Simulation summary

PBEsol gives Zr₃MnO (Pm3̄m) (ε_[110] = -3%, uniaxial) (remark: without LO-TO splitting) a top optical phonon of 586 cm-1.
PET-OMAD-S (machine-learned potential) gives Sr₃Li₂Mg₂P₄ (P3̄m1) an energy of formation of -1.0 eV/atom.
PBEsol predicts that SrMgAuSi2 (F222) has a computed band gap of 0.0 eV.
MACE-MPA-0 (machine-learned potential) predicts that Ga₃AlNAs₃ (Pmm2) has a volume of 20 Å³/atom.
rev-vdW-DF2 predicts that RbKAuBi (P2₁/m) has a volume of 37 Å³/atom.
PBEsol gives Bi5SbWO12 (P1) (+3% biaxial strain in the (010) plane) a computed band gap of 2.2 eV.
SevenNet-l3i5 (machine-learned potential) gives AgLiHgSiS₄ (I4̄) a volume of 22 Å³/atom.
PBEsol+U predicts that AgCdAlTe3 (Cm) has a mean electron mass of 0.08 m_e.
WC gives wurtzite CdS (P6₃mc) (sheared by +1.5% between the [0001] and [11̄00] axes) a computed band gap of 1.0 eV. Experimentally, unstrained CdS (hexagonal, P63mc) has a band gap of 2.42 eV.
PBEsol gives Ga₃InNAs₃ (Amm2) a transverse speed of sound in a polycrystal of 1.975 km/s and an elastic Debye temperature of 240.7 K.
r2SCAN gives Sc2Ge (P4/nmm) (on the lattice of Ti2Ge) a resistivity times mean free path, ρλ (along c) of 25.49 10⁻¹⁶ Ω m².
r2SCAN+D3(BJ) gives BiSbSe₃ (Pmn2₁) a lattice constant a of 4.052 Å, a lattice constant b of 12.06 Å, a lattice constant c of 11.52 Å, a density of 6.698 g/cm³ and a mean distance to the nearest neighbour of 2.699 Å.